At the r²SCAN with HSE06 band edges level, Ni at the Nb position in ferroelectric lithium metaniobate [R3c] (remark: a charge may not be stable; such peaks were too low in GaN; this method missed its lab check on levels) shows an emission maximum assuming radiative electron capture by a center of charge -2 of 1.74 eV.

At the r²SCAN with HSE06 band edges level, Mn in an interstitial position in magnesium aluminium oxide spinel (remark: a lower state may be missing; an unsure finite-size correction; such peaks were too low in GaN) shows an emission maximum assuming radiative electron capture by a center of charge +3 of 3.07 eV.

According to r²SCAN with HSE06 band edges, Mn at the Ga position in monoclinic GaAl7N8 [Cm] (an ordered alloy) (remark: such peaks were too low in GaN; this method missed its lab check on levels) has a free-to-bound emission peak (radiative hole capture, initial q = -1) of 1.93 eV.

At the r²SCAN+rVV10 with HSE06 band edges level, Ge at the Mg position in cubic Mg3CdTe4 [P-43m] (an ordered alloy) (remark: such peaks were too low in GaN) shows an emission maximum assuming radiative electron capture by a center of charge +1 of 1.27 eV.